DFT results

1. Ru(0001) with a quarter monolayer of atomic oxygen adsorbed at hcp hollows in a (2×2) arrangement, O atom (bonded to O, and to Ru of the surface) of intact adsorbed O2, coverage 0.99 per nm²: r²SCAN ΔSCF on r²SCAN+rVV10 geometries (remark: at best metastable, as a reacted form is lower) core-level O 1s binding energy (from the Fermi level, calibrated to one measured line) 530.36 eV
2. clean amorphous InGaZnO₄ surface, surface O atom (bonded to Ga and 2 Zn; 2.6 Å below the adsorbate-free surface's top heavy atom) beside intact adsorbed Ru(EtCp)2, coverage 0.86 per nm²: PBEsol ΔSCF on r²SCAN+rVV10 geometries (remark: its lab check passed, but had no case like this; one small patch, and a learned potential made the glass; a bond of the surface opens) core-level O 1s binding energy (from the vacuum level of the adsorbate-free surface, calibrated to one measured line) 535.75 eV, core-level O 1s binding-energy shift (relative to the substrate's own line) -0.33 eV
3. hydroxylated monoclinic HfO2(-111), with 2.3 terminal OH and 2.3 bridging OH per nm², O atom (in C5H9O2; bonded to C, and to Hf of the surface; one of 2 alike) of reacted tBuCOOH (split into C5H9O2 (on Hf) and H (on O)), coverage 0.76 per nm²: PBEsol ΔSCF on r²SCAN+rVV10 geometries (remark: its lab check passed, but had no case like this; other products may be lower) core-level O 1s binding energy (from the vacuum level of the adsorbate-free surface, calibrated to one measured line) 537.13 eV, core-level O 1s binding-energy shift (relative to the substrate's own line) 1.78 eV
4. amorphous HfO2 between TiN(001) electrodes with 5.2 more O per nm², O atom (bonded to 4 Hf at 2.19 to 2.32 Å; 3.4 Å from the defect's centre; 4.9 Å into the amorphous HfO2 from the electrode's outer plane) at N on O's site (2.1 Å into the amorphous HfO2 from the electrode's outer plane) in a stack: PBEsol ΔSCF on r²SCAN geometries (remark: atoms' shifts narrowly missed their lab check; one small model of the interface; the stack has a lower, rebuilt form; the oxide's binding energies are probably too high) core-level O 1s binding energy (from the Fermi level, calibrated to one measured line) 530.22 eV
5. pristine α-Al₂O₃(0001), surface O atom (bonded to 5 Al; 2.2 Å below the adsorbate-free surface's top heavy atom; one of 2 alike) beside reacted GaMe3 (split into CH3Ga (on O) and 2 × CH3 (on Al)), coverage 0.73 per nm²: HSE06 ΔSCF on r²SCAN+rVV10 geometries (remark: its lab check passed, but had no case like this; other products may be lower) core-level O 1s binding energy (from the vacuum level of the adsorbate-free surface, calibrated to one measured line) 535.64 eV, core-level O 1s binding-energy shift (relative to the substrate's own line) 0.40 eV
6. Ti₃AlC(001)/m-HfO₂(001)/Ti₃AlC(001) MIM structure, O atom (bonded to 1 Ti at 1.90 Å and 2 Hf at 2.02 to 2.04 Å; 1.8 Å into the monoclinic HfO2(001) from the electrode's outer plane) in a stack: PBEsol ΔSCF on r²SCAN geometries (remark: atoms' shifts narrowly missed their lab check; one small model of the interface; the stack's own moments are left out; the oxide's binding energies are probably too high) core-level O 1s binding energy (from the Fermi level, calibrated to one measured line) 531.11 eV
7. α-cristobalite SiO2(101) with 4.9 single silanols per nm², O atom (in a molecule with no bond to the surface; bonded to 2 H; accepting 2 H bonds from O, donating an H bond to O) of intact adsorbed H2O, coverage 0.61 per nm²: r²SCAN ΔSCF on r²SCAN+rVV10 geometries (remark: its lab check passed, but had no case like this) core-level O 1s binding energy (from the vacuum level of the adsorbate-free surface, calibrated to one measured line) 539.80 eV, core-level O 1s binding-energy shift (relative to the substrate's own line) 1.83 eV, initial-state part of the O 1s shift (relative to the substrate's own line) 0.77 eV, final-state (screening) part of the O 1s shift (relative to the substrate's own line) 1.06 eV
8. clean CoSi₂(111) surface with Si–Co–Si trilayer termination, O atom (in C4CoO4; bonded to C, and to Si of the surface) of reacted Co2(CO)8 (split into 2 × C4CoO4 (on Co and Si)), coverage 0.91 per nm²: PBEsol ΔSCF on r²SCAN+rVV10 geometries (remark: its lab check passed, but had no case like this; other products may be lower) core-level O 1s binding energy (from the Fermi level, calibrated to one measured line) 532.30 eV